an O vacancy with added H near the interface of amorphous SiO2 on amorphous InGaZnO4 (model 2), 5.7 Å into the amorphous SiO2 from interface 2 by HISS (remark: one site in one model; the passivant doesn't stay bonded at the defect; its depth differs with its charge; not checked against measurements) => passivation reaction energy (negative if exothermic) exchanging atoms with H2 molecules (Fermi level at mid-gap of amorphous InGaZnO4) -1.33 eV
V_O with added H near the a-Al₂O₃/a-InGaZnO₄ interface, d_int = 2.0 Å (in a-Al₂O₃, from interface #2) by HISS (remark: one site in one model; a lower structure may be missing; the passivant doesn't stay bonded at the defect; a nearby site is lower; a lower state of another sort isn't counted; includes a wider rearrangement of the stack; not checked against measurements) => passivation reaction energy (negative if exothermic) exchanging atoms with H2 molecules (Fermi level at mid-gap of amorphous InGaZnO4) -1.86 eV